DFT results

We ran HSE06 hybrid DFT on the Mn3Sn(10-10) surface (#194) (film thickness 4.6 Å) (remark: doubtful: it includes the strain energy of another functional's geometry) and found that its surface formation energy is 0.60 J/m².
When the ClCsF6(11-20) surface (#166) (film thickness 11.4 Å) is calculated with r2SCAN meta-GGA, the surface formation energy is 0.12 J/m².
We ran r2SCAN+rVV10 on the (110) surface of PbPo (Fm-3m) (9.3 Å film) and found that its surface formation energy is 0.37 J/m².
We ran HISS+SOC on the (100) surface of Rb2NiSb2 (Cmcm) (7.3 Å film) (remark: doubtful: it includes the strain energy of another functional's geometry) and found that its surface formation energy is 0.16 J/m².